{"formula": "AuSn2In", "sg": "P4/mmm", "xc": "PET-MAD-S 1.6 (machine-learned potential)", "remark": "without LO-TO splitting", "highest-frequency Γ mode without LO–TO splitting [cm^-1]": 128}
{"formula": "Rb2PdO2", "sg": "Cmc21, no. 36", "xc": "HSE06", "theoretical smallest valence-to-conduction band gap at the same k-point [eV]": 3.074, "harmonic mean of the directional hole effective masses [m₀]": 2.098}
{"formula": "Y3GaO", "sg": "Pm-3m", "xc": "LDA", "volume per atom [Å^3/atom]": 19.3}
{"formula": "InAu2Sb", "sg": "Pm, no. 6", "case": "-0.75% uniaxial strain along [010]", "xc": "r2SCAN", "maximum distance from Sb to its first-shell neighbors [Å]": 2.904, "average strain perpendicular to the loading direction [%]": 0.298}
{"formula": "TaPd2", "sg": "Immm, no. 71", "case": "+2.4% biaxial strain in the (001) plane", "xc": "PBEsol", "lowest optical phonon frequency at Γ (imaginary shown as negative) [cm^-1]": 108.2}
{"formula": "ordered Mg0.25Zn0.75S0.5Se0.5", "sg": "Fmm2, no. 42", "xc": "PBEsol", "formation energy from the elements [eV/atom]": -0.87}
{"formula": "MgYAu2Cd2", "sg": "P-3m1, no. 164", "xc": "r2SCAN", "remark": "without LO-TO splitting", "highest-frequency Γ mode without LO–TO splitting [cm^-1]": 227}
{"formula": "ordered Sn0.75Ge0.25O2", "sg": "Pmmm, no. 47", "xc": "r2SCAN", "lattice parameter a [Å]": 3.126, "b lattice parameter [Å]": 6.587, "cell length c [Å]": 6.654, "ρ [g cm⁻³]": 6.747, "average nearest-neighbour interatomic distance [Å]": 1.989}
{"formula": "Sc2TeS", "sg": "R3m", "case": "-1% biaxial strain in the (11-20) plane", "xc": "HSE06", "remark": "doubtful: the average over energy may be far from the value at the Fermi level itself, and can even change the other way", "DOS near E_F (about ±0.2 eV) [states/eV per atom]": 0.150}
{"formula": "Cs2Pb2I2Cl3Br", "sg": "Amm2", "case": "+5.4% shear strain between [100] and [001]", "xc": "PBEsol", "theoretical E_g [eV]": 1.62}
{"formula": "BaAgZnGa2", "sg": "I-4m2, no. 119", "xc": "HSE06", "lowest optical phonon frequency at Γ (imaginary shown as negative) [cm^-1]": 48.94}
{"formula": "Na2CuSnCl6", "sg": "R3, no. 146", "xc": "HSE06", "remark": "without LO-TO splitting", "highest-frequency Γ mode without LO–TO splitting [cm^-1]": 222}
{"formula": "SrMgCuGa", "sg": "R3m, no. 160", "xc": "HSE06", "DOS near E_F (about ±0.2 eV) [states/eV per atom]": 0.538}
{"formula": "Fe2BC", "sg": "Amm2, no. 38", "xc": "HSE06", "remark": "without LO-TO splitting", "highest-frequency Γ mode without LO–TO splitting [cm^-1]": 966}
{"formula": "Ti6Al2N", "sg": "Fm-3m, no. 225", "xc": "HSE06", "theoretical E_g [eV]": 0.00}
{"formula": "InAl3NSb3", "sg": "R3m, no. 160", "xc": "r2SCAN", "formation energy from the elements [eV/atom]": -0.12}
{"formula": "CrRh4", "sg": "I4/m", "case": "+1% uniaxial strain along [100]", "xc": "PBEsol", "remark": "without LO-TO splitting", "highest-frequency Γ mode without LO–TO splitting [cm^-1]": 230}
{"formula": "Nb8AlGaGe2", "sg": "P422", "xc": "PBEsol", "stiffness matrix element C33 [GPa]": 273.2, "stiffness matrix element C44 [GPa]": 122.2, "max. Γ phonon freq. (computed cell) [cm^-1]": 398.6, "Poisson's ratio (Hill)": 0.274, "polycrystalline longitudinal sound velocity [km s⁻¹]": 6.224, "polycrystalline transverse sound velocity [km s⁻¹]": 3.473}
{"formula": "KRbMgZn2Se4", "sg": "Cm", "xc": "r2SCAN", "static relative permittivity": 14.9}
{"formula": "two-layer pseudowollastonite (monocalcium silicate)", "case": "+2% biaxial strain in the (001) plane", "xc": "rigid-ion Morse (force field)", "E_strain [meV/atom]": 2.382, "average in-plane stress (σ_xx + σ_yy)/2 (tensile > 0) [GPa]": 1.337}
{"formula": "lonsdaleite elemental silicon", "case": "+3% biaxial strain in the (10-10) plane, other dimensions held", "xc": "r2SCAN", "E_strain [meV/atom]": 26.32, "average in-plane stress (σ_xx + σ_yy)/2 (tensile > 0) [GPa]": 6.551}
{"formula": "La2InGe", "sg": "P4/mmm, no. 123", "xc": "SCAN", "DOS near E_F (about ±0.2 eV) [states/eV per atom]": 0.686}
{"formula": "aluminium antimonate (AlSbO4)", "sg": "Cmcm, no. 63", "xc": "SevenNet-l3i5 (machine-learned potential)", "formation energy from the elements [eV/atom]": -1.84}
{"formula": "Pt2B", "sg": "Fm-3m, no. 225", "xc": "HISS", "remark": "doubtful: it includes the strain energy of another functional's geometry", "relative energy vs. the Pnnm polymorph [meV/atom]": 73.27}